Calculations on La6In2NO [Fm-3m] with GGA-PBEsol yield a density of states within about 0.4 eV of the Fermi energy of 0.580 states/eV per atom.